DFT results

[DD-PBE0 on HSE06 geometries] m-hafnium oxide, W–S defect pair (W_Hf–S_O), charge +1, spin 1/2, on the O site with 4 Hf at a mean 2.20 Å, about C1 symmetry, nucleus: W with 6 O at 1.86 to 2.37 Å and 1 S at 2.27 Å, part of the defect and with the most spin: integrated spin magnetization in the atom's Voronoi volume = 0.735 electrons
[HSE06 hybrid DFT] 4H-silicon carbide in P63mc, B–Al defect pair (B_C–Al_Si), 4H polytype, charge -1, spin 1/2, on the hexagonal site of Si and the quasi-cubic site of C, about Cs symmetry, nucleus: Si with 3 C at 1.89 to 1.91 Å and 1 B at 1.91 Å, 1.91 Å from the atom with the most spin, mean of 2 alike: integrated spin magnetization in the atom's Voronoi volume = 0.018 electrons, atomic s spin population ρ_s (PAW sphere) = -0.002 electrons, d contribution to the site's PAW-sphere spin magnetisation = 0.009 electrons